First-principles data

| Crystal | Method | Shortest Ta–Al bond length between adsorbate and surface [Å] | d<sub>min</sub>(Ta_ads-Ta_surf) [Å] | Shortest C–Al bond length between adsorbate and surface [Å] | Shortest I–Al bond length between adsorbate and surface [Å] | Ta–C bond distance in the adsorbate [Å] | Adsorbate C–C bond length [Å] |
|---|---|---|---|---|---|---|---|
| Ta(C<sub>2</sub>H<sub>4</sub>)I<sub>4</sub> on the Al-terminated (110) surface of Al<sub>3</sub>Ta | rev-vdW-DF2 | 2.89 | 2.91 | 2.25 | 2.82 | 2.31 | 1.48 |